Simulation summary

initially clean asymmetric-dimer Ge(100)-p(2×2) with Br added to a coverage of 4.7 × 10¹⁴ atoms/cm², recoil ejection of Br from the surface, single recoil event of 3.774 eV, outermost Br knocked outward at 0° to the surface normal, 1 Br-Ge bond to the substrate, 1.28 nm² supercell at 0 K by r²SCAN molecular dynamics → magnetic moment within the Br's atomic spheres (at 17.5 fs) 0.00 μB, magnetic moment within the Br's atomic spheres (at 39.27 fs) 0.00 μB, magnetic moment within the Br's atomic spheres (at 66.81 fs) 0.00 μB, magnetic moment within the Br's atomic spheres (at 101.7 fs) 0.43 μB, magnetic moment within the Br's atomic spheres (at 137.7 fs) 0.50 μB